Compound, Space group, System, Method, Remark, Result
Co4TaTi3Ge4, Pmm2, -, PBEsol, -, mean density of states in a window of roughly ±0.4 eV centred on EF 0.911 states/eV per atom
PdV2AsS4, P312, -, PBEsol, -, mean density of states in a window of roughly ±0.4 eV centred on EF 0.449 states/eV per atom
AgGe2Te3, C2/c, -, LDA, -, mean density of states in a window of roughly ±0.4 eV centred on EF 0.450 states/eV per atom
Ta4BaC6, P4/mmm, +1% uniaxial strain along [110], LDA, -, mean density of states in a window of roughly ±0.4 eV centred on EF 0.534 states/eV per atom
Pd12MnHf3, P4/mmm, +3% shear strain between [001] and [110], HSE06, -, mean density of states in a window of roughly ±0.4 eV centred on EF 0.188 states/eV per atom; degree of spin polarisation around EF 1.64 %; total energy per atom referenced to zero strain 4.531 meV atom⁻¹; shear stress component 3.072 GPa
HgCrO2, R-3m, spins up-down-up-down, PBEsol, -, mean density of states in a window of roughly ±0.4 eV centred on EF 0.678 states/eV per atom; maximum site-projected spin moment 2.183 μB; energy relative to the ferromagnetically initialized state 86.59 meV per Cr atom
MnBa2Se4, Fmmm, -, LDA, not the ground state, mean density of states in a window of roughly ±0.4 eV centred on EF 0.707 states/eV per atom; maximum site-projected spin moment 3.181 μB
Ru2FeNb3Ti6, Cmmm, -, r2SCAN, -, mean density of states in a window of roughly ±0.4 eV centred on EF 0.799 states/eV per atom
VZr2NbO8, Cmm2, -, PBEsol, -, mean density of states in a window of roughly ±0.4 eV centred on EF 0.317 states/eV per atom; degree of spin polarisation around EF 96.31 %; maximum site-projected spin moment 1.649 μB
PdNiPt8La2, P6/mmm, +2% biaxial strain in the (10-10) plane, HSEsol, -, mean density of states in a window of roughly ±0.4 eV centred on EF 0.548 states/eV per atom
CrCs4GeBr12, R-3m, -, HSE06, -, mean density of states in a window of roughly ±0.4 eV centred on EF 0.514 states/eV per atom; degree of spin polarisation around EF 39.31 %; maximum site-projected spin moment 2.850 μB
Pb4Pd7NiHf4, P-43m, -, r2SCAN, -, mean density of states in a window of roughly ±0.4 eV centred on EF 0.411 states/eV per atom